Computed values

crystal & symmetry & theory & result \\
\hline
trigonal CsLiIn$_{2}$I$_{8}$ & P-3 & r2SCAN+rVV10 & I 5p-band center vs. VBM (occupied states) -1.24 eV \\
rhombohedral Rb$_{3}$PaSb$_{3}$Se$_{8}$ & R-3m & r2SCAN+rVV10 & Sb 5s-band center vs. VBM (occupied states) -9.02 eV; number of electrons in occupied 5p states per Sb atom 2.3; number of electrons in occupied 4p states per Se atom 4.7; Se 4p-band center vs. VBM (occupied states) -3.23 eV \\
UH4I5 & I4 & r2SCAN+rVV10 & I 5p-band center vs. VBM (occupied states) -1.51 eV \\
monoclinic In$_{2}$RuI$_{8}$ & C2/m & r2SCAN+rVV10 & I 5p-band center vs. VBM (occupied states) -2.63 eV \\
trigonal CsSrBiBr$_{6}$ & P312 & r2SCAN+rVV10 & Br 4p-band center vs. VBM (occupied states) -1.10 eV \\
orthorhombic FrCeCuS$_{3}$ & Cmcm & r2SCAN+rVV10 & S 3p-band center vs. VBM (occupied states) -2.36 eV \\
MnPaBr6 & R-3 & r2SCAN+U+rVV10 & Br 4p-band center vs. VBM (occupied states) -3.37 eV \\
Tl2HgTcCl8 & P-1 & r2SCAN+rVV10 & Tc 4d-band center vs. VBM (occupied states) -2.94 eV; number of electrons in occupied 3p states per Cl atom 5.4; Cl 3p-band center vs. VBM (occupied states) -2.32 eV \\
AgCuNpCl6 & P-31c & r2SCAN+U+rVV10 & Np 5f-band center vs. VBM (occupied states) -1.40 eV; number of electrons in occupied 3p states per Cl atom 5.4; Cl 3p-band center vs. VBM (occupied states) -3.41 eV \\
Cu2InVS4 & Ama2 & DFT (r2SCAN) & V 3d-band center vs. VBM (occupied states) -2.87 eV; number of electrons in occupied 3p states per S atom 4.6; S 3p-band center vs. VBM (occupied states) -3.29 eV \\
tetragonal EuHI & P4/nmm & r2SCAN+rVV10 & I 5p-band center vs. VBM (occupied states) -4.19 eV \\
rhombohedral Li$_{2}$PbCdBr$_{6}$ & R3 & r2SCAN+rVV10 & Br 4p-band center vs. VBM (occupied states) -1.68 eV \\
monoclinic KTl$_{2}$GaI$_{4}$ & P2/m & r2SCAN+rVV10 & Ga 4s-band center vs. VBM (occupied states) -3.61 eV; number of electrons in occupied 4p states per Ga atom 1.0; number of electrons in occupied 5p states per I atom 5.3; I 5p-band center vs. VBM (occupied states) -1.92 eV \\
orthorhombic CsCu$_{2}$TaS$_{4}$ & Ama2 & r2SCAN+rVV10 & S 3p-band center vs. VBM (occupied states) -3.13 eV \\
trigonal Pb$_{4}$AtBr$_{7}$ & P3m1 & r2SCAN+rVV10 & Br 4p-band center vs. VBM (occupied states) -2.06 eV \\
monoclinic K$_{2}$NaIn$_{3}$I$_{6}$ & C2/m & r2SCAN+rVV10 & I 5p-band center vs. VBM (occupied states) -2.00 eV \\
tetragonal KAcSnBr$_{6}$ & P4$_{2}$nm & r2SCAN+rVV10 & Sn 5s-band center vs. VBM (occupied states) -4.61 eV; number of electrons in occupied 5p states per Sn atom 1.4; number of electrons in occupied 4p states per Br atom 5.4; Br 4p-band center vs. VBM (occupied states) -1.82 eV \\
orthorhombic thallium cobalt trichloride & Pbca & r2SCAN+U & Cl 3p-band center vs. VBM (occupied states) -1.89 eV \\
KGaCl4 & Pnna & r2SCAN+rVV10 & Cl 3p-band center vs. VBM (occupied states) -1.16 eV \\
Sr5Sn2As6 & Pbam & r2SCAN+rVV10 & As 4p-band center vs. VBM (occupied states) -1.90 eV \\
monoclinic BiMnSn$_{2}$Te$_{5}$ & P2$_{1}$ & r2SCAN+rVV10 & Sn 5s-band center vs. VBM (occupied states) -6.17 eV; number of electrons in occupied 5p states per Sn atom 2.0; number of electrons in occupied 5s states per Te atom 1.8; Te 5s-band center vs. VBM (occupied states) -11.08 eV; number of electrons in occupied 5p states per Te atom 4.4; Te 5p-band center vs. VBM (occupied states) -2.56 eV \\
rhombohedral BaPbIn$_{2}$I$_{6}$ & R3 & r2SCAN+rVV10 & In 5s-band center vs. VBM (occupied states) -2.82 eV; number of electrons in occupied 5p states per In atom 1.0; number of electrons in occupied 5p states per I atom 5.4; I 5p-band center vs. VBM (occupied states) -2.17 eV \\
K2PaTe3 & C2/m & r2SCAN+rVV10 & Te 5s-band center vs. VBM (occupied states) -10.59 eV; number of electrons in occupied 5p states per Te atom 4.7; Te 5p-band center vs. VBM (occupied states) -2.16 eV \\
monoclinic KAgYBr$_{6}$ & C2 & r2SCAN+rVV10 & Br 4p-band center vs. VBM (occupied states) -1.69 eV \\
Tl3Pb2UTe6 & C2/m & r2SCAN+rVV10 & Te 5p-band center vs. VBM (occupied states) -1.76 eV \\
monoclinic La(SH)S & P2$_{1}$/m & DFT (r2SCAN) & S 3p-band center vs. VBM (occupied states) -1.65 eV \\
monoclinic CsCeS$_{2}$Cl & P2$_{1}$/m & r2SCAN+rVV10 & S 3p-band center vs. VBM (occupied states) -1.02 eV; number of electrons in occupied 3p states per Cl atom 5.5; Cl 3p-band center vs. VBM (occupied states) -2.04 eV \\
tetragonal KPb$_{2}$Br$_{5}$ & I4/mcm & r2SCAN+rVV10 & Br 4p-band center vs. VBM (occupied states) -1.43 eV \\
monoclinic Ba$_{2}$SiTe$_{2}$S$_{2}$ & P2$_{1}$/m & r2SCAN+rVV10 & Te 5p-band center vs. VBM (occupied states) -1.56 eV; number of electrons in occupied 3p states per S atom 5.0; S 3p-band center vs. VBM (occupied states) -2.61 eV \\
orthorhombic BaBi$_{2}$Se$_{4}$ & Cmcm & r2SCAN+rVV10 & Se 4p-band center vs. VBM (occupied states) -1.81 eV \\
TlBaVS4 & P21/m & r2SCAN+rVV10 & V 3d-band center vs. VBM (occupied states) -2.26 eV; number of electrons in occupied 3p states per S atom 4.7; S 3p-band center vs. VBM (occupied states) -1.79 eV \\
trigonal La$_{6}$NiGe$_{2}$S$_{14}$ & P3 & DFT (r2SCAN) & Ge 4s-band center vs. VBM (occupied states) -10.16 eV; number of electrons in occupied 4p states per Ge atom 2.2; number of electrons in occupied 3p states per S atom 4.7; S 3p-band center vs. VBM (occupied states) -2.19 eV \\